Calculated properties

amorphous HfO2 with 6.7×10¹⁴ OH/cm², reaction O-H* + HfCp(NMe2)3 → O-Hf(C5H5)(NMe2)2* + HNMe2 (HfCp(NMe2)3 = (cyclopentadienyl)tris(dimethylamido)hafnium) at a full inhibitor layer of 1,2,4-triazole (bound by triazole + OH* → C2H2N3* + H2O; 4.2 per nm²), 1.19 nm² supercell, gas pressure 10 Pa
functional: transition-state theory on HSE06-D3(BJ)//r²SCAN+rVV10
remark: not checked against measurements; a surface atom is drawn up, over an unknown barrier; from a constrained structure, not a true saddle; one patch of a glass that a learned potential made; with estimated vibrations
log10(r_net / s⁻¹) per site at 150 °C, competing reactions neglected: -26.8
log10(r_net / s⁻¹) per site at 250 °C, competing reactions neglected: -23.0
log10(r_net / s⁻¹) per site at 350 °C, competing reactions neglected: -20.5

bare TiN(100), MoCl5 adsorbed on a full inhibitor layer of methanesulfonic acid (bound by MeSO3H → CH3SO3* + ½ H2; 5.6 per nm²), less one molecule per cell,, 1.78 nm² cell
functional: transition-state theory on r²SCAN+rVV10
remark: not checked against measurements; each molecule is taken to wait as the bound ion; the adsorbed precursor is ionized, so this holds only at about one per cell; with estimated vibrations
molecular desorption activation energy from the local Arrhenius slope at 400 °C: 1.47 eV
log10 of the desorption prefactor of the molecularly adsorbed species in s⁻¹ at 400 °C: 16.8
log10 k_des (k_des in s⁻¹) for desorption of the intact molecule at 250 °C: 2.7
log10 k_des (k_des in s⁻¹) for desorption of the intact molecule at 400 °C: 5.9
log10 k_des (k_des in s⁻¹) for desorption of the intact molecule at 550 °C: 7.8